First-principles data

Q: What does r2SCAN+rVV10 give for a surface Hf atom (bonded to 7 O; 2.6 Å below the adsorbate-free surface's top heavy atom) beside intact adsorbed Sn(NMe2)4 on amorphous HfO₂ with 6.7 OH groups/nm² (θ = 0.84 nm⁻²) (remark: one small patch, and a learned potential made the glass; at best metastable, as a reacted form is lower; a bond of the surface opens)?
A: The distance from Hf to its nearest bonded O neighbour is 1.98 Å and the distance from Hf to its farthest bonded O neighbor is 2.61 Å.